With r2SCAN, we obtain for Ba2BiO5Rb (space group No. 71) an EFG Vzz (Rb) of 8.08 ×10²¹ V/m², a Rb-site field-gradient asymmetry parameter of 0.13, a magnitude of e²qQ/h at the Rb site of 26.1 MHz, a max. NQR freq. (Rb) of 13.1 MHz, an EFG Vzz (Ba) of -8.65 ×10²¹ V/m² and a Ba-site field-gradient asymmetry parameter of 0.96.

Calculations on Be13Sr (space group No. 226) with r2SCAN yield an EFG Vzz (Sr) of 0.00 ×10²¹ V/m².

With r2SCAN, we obtain for UHSe (space group P-6m2) an EFG Vzz (H) of -0.48 ×10²¹ V/m², a H-site field-gradient asymmetry parameter of 0.01, a magnitude of e²qQ/h at the H site of 0.033 MHz, a max. NQR freq. (H) of 0.025 MHz, an EFG Vzz (Se) of 4.29 ×10²¹ V/m² and a Se-site field-gradient asymmetry parameter of 0.13.

Calculations on Y2RhZn (space group P21/m) with r2SCAN yield an EFG Vzz (Rh) of -5.48 ×10²¹ V/m², a Rh-site field-gradient asymmetry parameter of 0.99, an EFG Vzz (Zn) of 5.16 ×10²¹ V/m², a Zn-site field-gradient asymmetry parameter of 0.60, a magnitude of e²qQ/h at the Zn site of 15.2 MHz and a max. NQR freq. (Zn) of 4.31 MHz.

Calculations on TiC5H5Cl3 (space group No. 11) with r2SCAN+rVV10 yield an EFG Vzz (Ti) of -0.22 ×10²¹ V/m², a Ti-site field-gradient asymmetry parameter of 0.56, a magnitude of e²qQ/h at the Ti site of 1.33 MHz and a max. NQR freq. (Ti) of 0.276 MHz.

Calculations on CaNNiP (space group No. 129) with r2SCAN yield an EFG Vzz (Ca) of 0.05 ×10²¹ V/m², a Ca-site field-gradient asymmetry parameter of 0.00, a magnitude of e²qQ/h at the Ca site of 0.049 MHz, a max. NQR freq. (Ca) of 0.010 MHz, an EFG Vzz (Ni) of -1.49 ×10²¹ V/m² and a Ni-site field-gradient asymmetry parameter of 0.00.

With r2SCAN, we obtain for Ba2LaO6Ru (space group No. 148) an EFG Vzz (O) of 4.72 ×10²¹ V/m², an O-site field-gradient asymmetry parameter of 0.18, a magnitude of e²qQ/h at the O site of 2.92 MHz and a max. NQR freq. (O) of 0.870 MHz.

Calculations on MnCl4 (space group P2/c) with r2SCAN+U+rVV10 yield an EFG Vzz (Mn) of 1.93 ×10²¹ V/m², a Mn-site field-gradient asymmetry parameter of 0.30, a magnitude of e²qQ/h at the Mn site of 15.4 MHz and a max. NQR freq. (Mn) of 4.54 MHz.

With r2SCAN+rVV10, we obtain for La4N2Se2Te (space group No. 12) an EFG Vzz (N) of -1.02 ×10²¹ V/m², a N-site field-gradient asymmetry parameter of 0.34, a magnitude of e²qQ/h at the N site of 0.502 MHz, a max. NQR freq. (N) of 0.420 MHz, an EFG Vzz (Te) of 7.95 ×10²¹ V/m² and a Te-site field-gradient asymmetry parameter of 0.11.

Calculations on PdPtAgB (space group R3m) with r2SCAN yield an EFG Vzz (B) of 0.38 ×10²¹ V/m², a B-site field-gradient asymmetry parameter of 0.00, a magnitude of e²qQ/h at the B site of 0.376 MHz and a max. NQR freq. (B) of 0.188 MHz.

With r2SCAN+U, we obtain for AgCoF6In (space group No. 163) an EFG Vzz (In) of 6.32 ×10²¹ V/m², an In-site field-gradient asymmetry parameter of 0.00, a magnitude of e²qQ/h at the In site of 118 MHz, a max. NQR freq. (In) of 19.7 MHz, an EFG Vzz (F) of -7.39 ×10²¹ V/m² and a F-site field-gradient asymmetry parameter of 0.60.

With r2SCAN+U, we obtain for Cl2F6Rb3W (space group No. 164) an EFG Vzz (Cl) of 1.42 ×10²¹ V/m², a Cl-site field-gradient asymmetry parameter of 0.00, a magnitude of e²qQ/h at the Cl site of 2.81 MHz, a max. NQR freq. (Cl) of 1.41 MHz, an EFG Vzz (F) of 7.83 ×10²¹ V/m² and a F-site field-gradient asymmetry parameter of 0.63.